With rVV10, we obtain for Lu2H2ClI3 (P3m1, no. 156) a computed band gap of 3.0 eV.
Calculations on TaTiW2 (Pmma, no. 51) ((4,4) superlattice) with r2SCAN yield a cell volume per atom of 16 Å³ per atom.
Calculations on CrCoGa (I4mm) with PBEsol yield a formation enthalpy of -0.1 eV/atom.
With HSE06, we obtain for RuB (P-6m2, no. 187) (remark: doubtful: it includes the strain energy of another functional's geometry) a formation enthalpy of -0.5 eV/atom.
Calculations on Hf6Ge2N (P-31m) with r2SCAN+rVV10 yield an average DOS within approximately ±0.4 eV of the Fermi level of 0.653 states/eV per atom.
Calculations on FePtCo2Mn4Pd4 (P1) (2 + 2 superlattice) with PBEsol (remark: not the ground state) yield a mean Pd–neighbor distance (12 nearest neighbors) of 2.691 angstrom.
With LDA, we obtain for Fe6RuIr (P-3m1, no. 164) ((2,2) superlattice) an average DOS within approximately ±0.4 eV of the Fermi level of 1.212 states/eV per atom.
Calculations on MnPtSe4 (C2/m, no. 12) with LDA yield a maximum local spin moment of 2.403 Bohr magnetons.